Simulation summary

monoclinic Al4As6Ga3P in Cm by MACE-MPA-0 (machine-learned potential) → formation energy from the elements -0.4 eV atom⁻¹
trigonal CdZn5S6 (cadmium zinc sulfide) in P3m1 by SevenNet-0 (machine-learned potential) → formation energy from the elements -0.8 eV atom⁻¹
orthorhombic BiBrO2Sr in Cmcm by PBE → formation energy from the elements -2.0 eV atom⁻¹
orthorhombic Ta2O5 (tantalum oxide) in Cmmm by RPBE → formation energy from the elements -2.7 eV atom⁻¹ [lab value: Ta2O5 (β, orthorhombic): formation enthalpy = -2045.3 kJ/mol]
InAlSb2 in R3m by PET-MAD-S 1.6 (machine-learned potential) → formation energy from the elements -0.2 eV atom⁻¹
orthorhombic BaPbZr2O6 (barium lead zirconium oxide) in Pmm2 by revPBE → formation energy from the elements -2.9 eV atom⁻¹
monoclinic BiSbTe3 in C2/m by PBE+D3(BJ) → formation energy from the elements -0.2 eV atom⁻¹
monoclinic Ge2SeTe in Cm by SevenNet-l3i5 (machine-learned potential) → formation energy from the elements -0.2 eV atom⁻¹